Computed values

Crystal	Space group	Case	Theory	Proportion of states on the magnetic ions at the poorer edge of the DMFT band gap, defined as 0 if the gap is absent or set by a broad band [%]
FeZn<sub>3</sub>	Pm-3m	double counting: fixed, kelvin: 600	PBEsol+DMFT at 600 K with a fixed double counting	0.0